DFT results

compound  space group  system  functional  remark  result
Cu interstitial in a-Zn₂SiO₄  -  net charge +1, Fermi energy at midgap, cell average over ground-state sites  r2SCAN+rVV10 on r2SCAN geometries  not checked against measurements; a learned potential made the glass  solution energy (against bulk Cu) 0.26 eV; solution energy (against a free Cu atom) -3.87 eV
rhenium  P6₃/mmc  Co on a lattice site  PBEsol on r2SCAN geometries  not checked against measurements  solution energy (against bulk Co) 0.04 eV
amorphous GeS2  -  one H2 molecule, at one cell's lowest site, centred 3.38 Å from the nearest atom of the undisturbed glass, closest contact H to S 3.24 Å  r2SCAN+rVV10  not checked against measurements; a learned potential made the glass  solution energy (from the free gas, negative if bound) -0.11 eV; zero-point correction to the solution energy 0.04 eV
N₂TaTi  I4₁/amd  interstitial W, ordered alloy  r²SCAN  not checked against measurements  solution energy (against bulk W) 9.06 eV
elemental tantalum  Im3̄m  Ti on a lattice site  optB86b-vdW on r2SCAN geometries  not checked against measurements  solution energy (against bulk Ti) 0.19 eV
trimolybdenum silicide  Pm3̄n  V_Si–F complex, F coordinated by 5 Mo, vacancy formation energy included, F from HF releasing H₂, removed Si referenced to elemental Si  r2SCAN+rVV10 on rescaled r2SCAN geometries  not checked against measurements  solution energy (without zero-point energy) 5.35 eV; solution energy (with zero-point energy from r2SCAN) 5.29 eV
tantalum(III) nitride  P6̄m2  V_Ta–B complex, B coordinated by 2 N, vacancy formation energy included, B from B₂H₆ releasing H₂, removed Ta referenced to elemental Ta  r²SCAN  not checked against measurements  solution energy (without zero-point energy) 5.25 eV; solution energy (with zero-point energy) 4.93 eV
Si₃₀C₁₀O₅₅H₃₀ model of organosilicate glass (SiCOH) with a methyl-to-silicon ratio of 1:3  -  one N2 molecule, lowest-energy site in one cell, centered 2.81 Å from the nearest atom of the pristine glass, shortest contact N–H 2.88 Å  r2SCAN on r2SCAN+rVV10 geometries  not checked against measurements; the glass is a bond-switching model  solution energy (from the free gas, negative if bound) -0.05 eV
nickel monoaluminide  Pm3̄m  Ru at the Al position, chemical potentials bounded by the elemental phases or spontaneous vacancy formation, competing compounds not considered  RPBE on r2SCAN geometries  not checked against measurements  solution energy (Ni-rich, Ru from bulk Ru) 0.72 eV; solution energy (Al-rich, Ru from bulk Ru) 1.76 eV
titanium carbosilicide  P6₃/mmc  Al at the Ti position, most favorable crystallographically distinct site  r²SCAN  not checked against measurements  solution energy (against bulk Al and bulk Ti) 2.33 eV
NiSi  Pnma  interstitial Cl, most stable site, Cl takes a site of Si and pushes that atom out, Cl next to 6 Ni and 3 Si, one Si atom moved from its own site to a site of Ni, host Ni displaced off the lattice sites, Cl taken from Cl2 gas  r²SCAN  not checked against measurements; the small cell strains the interstitial, raising its energy  solution energy (without zero-point energy) 4.66 eV; solution energy (with zero-point energy) 4.68 eV
Na interstitial in a-Ti₄₂Si₈N₅₀  -  relaxed from the largest voids, site-averaged  r²SCAN  not checked against measurements; a learned potential made the glass  solution energy (against bulk Na) -0.28 eV
Co interstitial in a-SiO₂  -  net charge +1, Fermi energy at midgap, cell average over ground-state sites  r2SCAN+rVV10 on r2SCAN geometries  not checked against measurements; a learned potential made the glass  solution energy (against bulk Co) 2.49 eV; solution energy (against a free Co atom) -2.40 eV
copper  Fm3̄m  F bound to a monovacancy, fluorine uptake from HF with H₂ evolution, at a site bordered by 12 Cu, counting the cost of creating the vacancy  r²SCAN  not checked against measurements  solution energy (without zero-point energy) 2.09 eV
elemental ruthenium  P6₃/mmc  interstitial O, preferred site, O with 4 Ru nearest neighbors, H₂O as O source and H₂ as by-product  RPBE on rescaled r2SCAN geometries  the same calculation in r2SCAN missed its lab check on heats of solution  solution energy (without zero-point energy) 3.93 eV; solution energy (with zero-point energy from r2SCAN) 3.76 eV
FSG (SiOF) with 7 at.% F (modeled as Si₃₆F₈O₆₈)  -  one H2O molecule, lowest-energy site in one cell, centered 2.54 Å from the nearest atom of the pristine glass, shortest contact H–F 2.00 Å  r2SCAN+rVV10  not checked against measurements; the glass is a bond-switching model  solution energy (from the free gas, negative if bound) -0.56 eV; zero-point correction to the solution energy 0.09 eV